Computed values

rev-vdW-DF2 predicts that Au1 Bi4 Co1 in C2/m has a density of electronic states g(E) within roughly 0.2 eV on either side of the Fermi level of 0.607 states/eV per atom.
DFT (PBEsol) predicts that Hf2Zr2TiN5 in Immm (-2% biaxial strain in the (010) plane) has a density of electronic states g(E) within roughly 0.2 eV on either side of the Fermi level of 0.313 states/eV per atom, an elastic strain energy of 19.91 meV atom⁻¹ and a mean biaxial stress (tension positive) of -14.84 GPa.
DFT (PBEsol) predicts that Al1 C1 Nb1 Ti1 in P-6m2 (-1% (0001) biaxial strain) has a density of electronic states g(E) within roughly 0.2 eV on either side of the Fermi level of 0.338 states/eV per atom, an elastic strain energy of 3.177 meV atom⁻¹ and a mean biaxial stress (tension positive) of -3.799 GPa.
DFT-LDA predicts that C1 Si3 in R3m (uniaxial ε_[1-100] = -4.5%, ε⊥ = 0) has a density of electronic states g(E) within roughly 0.2 eV on either side of the Fermi level of 0.222 states/eV per atom, an average Fermi velocity of 8.638 10⁵ m/s, an elastic strain energy of 15.45 meV atom⁻¹ and a σ (uniaxial, tension positive) of -8.693 GPa.
revTPSS gives Ga2 Ge2 Te5 in P-3m1 (+2.4% (0001) biaxial strain) (remark: doubtful: the k-mesh, or the interpolation on it, may be too coarse) a density of electronic states g(E) within roughly 0.2 eV on either side of the Fermi level of 0.327 states/eV per atom.
rSCAN predicts that Hf1 Pd1 Ru1 Si2 in I-4m2 has a density of electronic states g(E) within roughly 0.2 eV on either side of the Fermi level of 0.371 states/eV per atom.
DFT (PBE) gives ordered CdSnS1.5Te0.5 in Pmmm (pressure: 3 GPa) a density of electronic states g(E) within roughly 0.2 eV on either side of the Fermi level of 0.198 states/eV per atom.
DFT (PBE) predicts that Ni1 Si1 in F-43m has a density of electronic states g(E) within roughly 0.2 eV on either side of the Fermi level of 0.492 states/eV per atom, an average Fermi velocity of 8.321 10⁵ m/s and a structural energy difference relative to the Pnma form of 734.6 meV atom⁻¹.
WC predicts that a sheet of Ge1 In2 Te4 has a density of electronic states g(E) within roughly 0.2 eV on either side of the Fermi level of 0.229 states/eV per atom.
DFT-LDA predicts that Ca1 P2 Pd2 in I4/mmm (in the unit cell of CaPd2As2) has a density of electronic states g(E) within roughly 0.2 eV on either side of the Fermi level of 0.452 states/eV per atom.
DFT (PBEsol) predicts that Mo1 Re3 in P-6m2 has a density of electronic states g(E) within roughly 0.2 eV on either side of the Fermi level of 1.010 states/eV per atom, an average Fermi velocity of 4.072 10⁵ m/s and a structural energy difference relative to the Pmm2 form of -6.42 meV atom⁻¹.
TPSS gives Fe3PdN in Pm-3m (-1.5% biaxial strain in the (001) plane) a density of electronic states g(E) within roughly 0.2 eV on either side of the Fermi level of 0.772 states/eV per atom, a spin polarization P close to the Fermi level of -58.61 % and a maximum local spin moment of 2.623 Bohr magnetons.
DFT (PBEsol) gives Hf1 N1 in Fm-3m (in the unit cell of NbN) a density of electronic states g(E) within roughly 0.2 eV on either side of the Fermi level of 0.273 states/eV per atom and an average Fermi velocity of 11.83 10⁵ m/s.
DFT (PBEsol) predicts that Al1 As1 S4 in Cmmm (in the unit cell of AlVS4) has a density of electronic states g(E) within roughly 0.2 eV on either side of the Fermi level of 0.408 states/eV per atom.
r2SCAN meta-GGA predicts that ordered Ba0.5Sr0.5MoO3 in P4/mmm (+2% (110) biaxial strain) has a density of electronic states g(E) within roughly 0.2 eV on either side of the Fermi level of 0.366 states/eV per atom.
r2SCAN meta-GGA gives NiAuSn8 in C222 a density of electronic states g(E) within roughly 0.2 eV on either side of the Fermi level of 0.363 states/eV per atom.
r2SCAN meta-GGA gives GdMn2AlAs in I4mm a density of electronic states g(E) within roughly 0.2 eV on either side of the Fermi level of 0.632 states/eV per atom, a spin polarization P close to the Fermi level of -29.35 % and a maximum local spin moment of 6.755 Bohr magnetons.
r2SCAN meta-GGA predicts that Ni2Ga2N in P4/mmm (on the lattice of Ni2Fe2N) has a density of electronic states g(E) within roughly 0.2 eV on either side of the Fermi level of 0.307 states/eV per atom and a maximum local spin moment of 0.000 Bohr magnetons.
WC predicts that Al2 Ge1 O6 Sr1 in P4/mmm (pressure: 2 GPa) has a density of electronic states g(E) within roughly 0.2 eV on either side of the Fermi level of 0.677 states/eV per atom.
DFT (PBE) gives Al2 As1 Ga2 N3 in P3m1 (+1% uniaxial strain parallel to [11-20]) a density of electronic states g(E) within roughly 0.2 eV on either side of the Fermi level of 0.137 states/eV per atom, an elastic strain energy of 0.828 meV atom⁻¹ and a σ (uniaxial, tension positive) of 2.028 GPa.
revPBE gives a sheet of ZrSnTe4 (+2% biaxial strain in its plane) (remark: doubtful) a density of electronic states g(E) within roughly 0.2 eV on either side of the Fermi level of 0.364 states/eV per atom.
PBEsol+SOC gives zinc-blende GaBi in F-43m (+0.5% uniaxial strain along [110]) a density of electronic states g(E) within roughly 0.2 eV on either side of the Fermi level of 0.123 states/eV per atom, an elastic strain energy of 0.120 meV atom⁻¹ and a σ (uniaxial, tension positive) of 0.254 GPa.
DFT (PBE) predicts that MnP-type NiGe (+1% (001) biaxial strain) has a density of electronic states g(E) within roughly 0.2 eV on either side of the Fermi level of 0.298 states/eV per atom and a mean biaxial stress (tension positive) of 2.219 GPa.
DFT (PBE) gives Al1 La2 O6 Ru1 in P4/mmm a density of electronic states g(E) within roughly 0.2 eV on either side of the Fermi level of 0.290 states/eV per atom, a spin polarization P close to the Fermi level of -24.78 % and a maximum local spin moment of 0.522 Bohr magnetons.